Simulation summary

Compound  System  Method  Remark  Mean bond distance of the stretching bonds [angstrom]
low-cristobalite SiO2(101) (single-silanol coverage: 4.9 nm⁻²)  band of the symmetric C-H stretch of CH2 bonded to two C (one mode per cell) at the reacting site after the step O-H* + Ru(EtCp)(dmpd) → O-Ru(EtCp)* + Hdmpd (dmpd = 2,4-dimethylpentadienyl), 1.6 nm² cell  rev-vdW-DF2  the product may have lower forms  1.108